First-principles data

| Formula | Space group | Functional | Result |
|---|---|---|---|
| CoSbSe | P2/m | r²SCAN | nearest neighbours (Co–Se) 2.38 Å; nearest neighbours (Co–Sb) 2.53 Å |
| hexagonal InRhCe | P6̄2m | r²SCAN | states at the Fermi level 1.54 per eV per atom |
| VMoO5 | Cm | r²SCAN+U+rVV10 | quadrupole coupling size (Mo) 8.18 MHz; highest NQR line (Mo) 2.40 MHz |
| FeNi6Pt5 | Immm | r²SCAN | site moments (Fe) 3.31 μB |
| tetragonal Au₅Hf₃ | P4/mmm | r²SCAN | absorption of a small sphere in water (400 to 700 nm) 14 μm²/μm³; absorption of a small sphere in water (700 to 1350 nm) 5.1 μm²/μm³ |
| triclinic C₁₇H₁₂F₄O | P1̄ | r²SCAN + spin-orbit coupling | valence spin splitting 0.00 meV; valence spin splitting coefficient α 0.00 eV Å; conduction spin splitting 0.00 meV; conduction spin splitting coefficient α 0.00 eV Å |
| tetragonal MnCu₂AgS₄ | I4̄2m | r²SCAN | absorption of a small sphere in water (400 to 700 nm) 16 μm²/μm³; absorption of a small sphere in water (700 to 1350 nm) 25 μm²/μm³ |
| orthorhombic SrLiCs₂Cl₅ | Cmc2₁ | r²SCAN+rVV10 shifted to the HSE06 gap | refractive index at 589 nm (along a) 1.64; refractive index at 589 nm (along b) 1.63; refractive index at 589 nm (along c) 1.62 |
| monoclinic SnGa₂Pd | P2₁/m | r²SCAN | electrons per atom (filled shells, Pd 4d) 9.2; band centre from the Fermi level (filled shells, Pd 4d) -3.87 eV; electrons per atom (filled shells, Ga 4s) 1.2; band centre from the Fermi level (filled shells, Ga 4s) -6.12 eV; electrons per atom (filled shells, Ga 4p) 2.0; band centre from the Fermi level (filled shells, Ga 4p) -3.97 eV |
| cubic Au₄BaGe₁₂ | Im3̄ | r²SCAN | mean Bader basin volume (Ba) 25.0 Å³; mean Bader basin volume (Au) 23.1 Å³; mean Bader basin volume (Ge) 19.1 Å³ |
| monoclinic Bi₂PmK₃Se₆ | C2/m | r²SCAN+rVV10 | electrons per atom (filled shells, Se 4p) 4.8; band centre from the valence band top (filled shells, Se 4p) -1.44 eV |
| orthorhombic SnCa₁₁Sb₉ | Iba2 | r²SCAN+rVV10 | nearest neighbours (Sb–Sb) 2.84 Å; nearest neighbours (Sn–Sb) 2.91 Å; nearest neighbours (Ca–Sb) 3.03 Å |
| NiV3(PO4)6 | P1 | r²SCAN+U | elastic constant (C11) 129 GPa; elastic constant (C12) 17.0 GPa; elastic constant (C13) 42.4 GPa; elastic constant (C22) 133 GPa; elastic constant (C23) 45.2 GPa; elastic constant (C33) 95.4 GPa |
| trigonal CoMg₂NaH₈ | P3̄m1 | r²SCAN | nearest neighbours (Co–H) 1.50 Å; nearest neighbours (Mg–H) 1.80 Å; nearest neighbours (Na–H) 2.64 Å |
| rhombohedral RbSH | R3m | r²SCAN+rVV10 | electron mass (in the ab plane) 0.38 m_e; electron mass (along c) 0.40 m_e |
| Y2Pd6Sn | P-3m1 | r²SCAN | mean Bader charge (Y) 1.81 e; mean Bader charge (Pd) -0.68 e; mean Bader charge (Sn) 0.47 e |